r²SCAN predicts that an O atom (bonded to 1 In and 2 Ga at 1.93 to 2.14 Å) in amorphous phase of In-Ga-Zn-O with 1:4:1 cation stoichiometry (non-defective cell, melt-quench realization 5) (remark: such values missed their lab check; a learned potential made the glass) has a ¹⁷O quadrupolar coupling constant C_Q of 5.75 MHz and a η (EFG) of 0.11.
HSE06 on r²SCAN geometries gives an O atom (bonded to 1 In and 2 Ga; 3.78 Å from the defect) at interstitial H (charge -1; as a hydroxyl; nearest metals Zn at 2.3 Å, Zn at 2.4 Å, Ga at 2.6 Å, In at 2.6 Å and In at 3.0 Å) in amorphous phase of In-Ga-Zn-O with 1:3:2 cation stoichiometry (remark: such values missed their lab check; a learned potential made the glass; metals trap two of the electrons, and in HSE06 such forms are almost never as stable as charge +1) a ¹⁷O quadrupolar coupling constant C_Q of 5.29 MHz.
HSE06 on r²SCAN geometries predicts that an O atom (bonded to 3 Ga; 3.33 Å from the defect) at interstitial H (charge +1; as a hydroxyl; nearest metals Ga at 2.5 Å, Ga at 2.6 Å, In at 2.8 Å, Ga at 2.8 Å and In at 2.9 Å) in a-In-Ga-O (cation ratio In:Ga = 1:5) (remark: such values missed their lab check; a learned potential made the glass) has a ¹⁷O quadrupolar coupling constant C_Q of 5.81 MHz.
r²SCAN predicts that an O atom (bonded to 1 In, 1 Ga and 2 Zn; 3.31 Å from the defect) at an O vacancy holding two H (charge +2; as one H on metal and a hydroxyl; the missing O was bonded to 1 In and 2 Zn; nearest metals Zn at 1.9 Å, Zn at 2.0 Å, In at 2.1 Å, In at 3.3 Å and Ga at 3.4 Å) in amorphous In-Ga-Zn oxide (In:Ga:Zn = 3:1:2) (remark: such values missed their lab check; a learned potential made the glass) has a ¹⁷O quadrupolar coupling constant C_Q of 1.67 MHz and a η (EFG) of 0.23.
HSE06 on r²SCAN geometries predicts that an O atom (bonded to 1 In and 2 Ga; 2.78 Å from the defect) at an O vacancy holding one H (charge +1; as H on metal; the missing O was bonded to 2 Ga and 1 Zn; nearest metals Ga at 1.7 Å, Zn at 2.1 Å, Ga at 2.8 Å, Zn at 2.9 Å and In at 3.4 Å) in amorphous In-Ga-Zn oxide (In:Ga:Zn = 2:1:2) (remark: such values missed their lab check; a learned potential made the glass; includes a lasting rearrangement of the glass) has a ¹⁷O quadrupolar coupling constant C_Q of 6.01 MHz.
r²SCAN predicts that an O atom (bonded to 2 Ga and 1 Zn at 1.86 to 1.96 Å) (the higher in coupling of 2 such) in a-Ga-Zn-O (cation ratio Ga:Zn = 1:2) (non-defective cell, melt-quench realization 5) (remark: such values missed their lab check; a learned potential made the glass; the sign means little, as η is near 1) has a ¹⁷O quadrupolar coupling constant C_Q of 5.29 MHz and a η (EFG) of 0.92.
HSE06 on r²SCAN geometries gives an O atom (bonded to 1 In, 1 Ga and 2 Zn; 2.72 Å from the defect) at an O vacancy (charge 0; the missing O was bonded to 2 In, 1 Ga and 1 Zn; nearest metals In at 2.3 Å, In at 2.4 Å, Zn at 2.5 Å, Ga at 3.0 Å and Zn at 3.2 Å) in amorphous In-Ga-Zn oxide (In:Ga:Zn = 2:1:3) (remark: such values missed their lab check; a learned potential made the glass; the sign means little, as η is near 1) a ¹⁷O quadrupolar coupling constant C_Q of -2.60 MHz.
HSE06 on r²SCAN geometries predicts that an O atom (bonded to 2 Ga at 1.84 to 1.87 Å) in amorphous phase of In-Ga-Zn-O with 2:3:1 cation stoichiometry (non-defective cell, melt-quench realization 5) (remark: such values missed their lab check; a learned potential made the glass) has a ¹⁷O quadrupolar coupling constant C_Q of 5.50 MHz.